Task: estimate the DFT-PBE result for zinc-blende SiGe.
Answer: volume 21.9 Å³ per atom

Task: estimate the WC result for the (001) surface of Ruddlesden-Popper Sr2TiO4 (18.8 Å film) (remark: doubtful: it includes the strain energy of another functional's geometry).
Answer: surface energy 0.81 J/m²

Task: estimate the DFT-PBE result for a 2D sheet of HfSnSeSTe2.
Answer: work function 5.53 eV

Task: estimate the revPBE result for the (010) surface of Pt2GeSi in P21/m (7.3 Å film).
Answer: work function 4.62 eV

Task: estimate the DFT (LDA) result for a (001)-cut slab of Sr2MnO4 (about 12 Å thick, with Pb for the outermost Sr).
Answer: work function 4.38 eV

Q: What does r²SCAN+D3(BJ)+SOC give for the (110) surface of B2 RuAl (6.4 Å film)?
A: The density of states within about 0.2 eV of the Fermi level is 0.856 states/eV per atom.

Q: What does DFT-PBE give for the (11-20) surface of LiAgH3 in R3c (5.0 Å film)?
A: The distance between the film's outermost nuclei is 4.255 Å and the shortest distance between two atoms is 1.686 Å.

Task: estimate the DFT-PBE result for the (0001) surface of alpha-Ti in P63/mmc (13.7 Å film).
Answer: work function 4.43 eV
Experimentally, it has a work function of 4.45 eV (hcp, (0001) face).